Calculated properties

## AlN [F-43m], (001) in-plane biaxial strain of -1%
evGW0@r²SCAN results
calculated band gap: 5.2 eV
experiment: unstrained AlN (zinc blende, F-43m): band gap = 5.34 eV (indirect)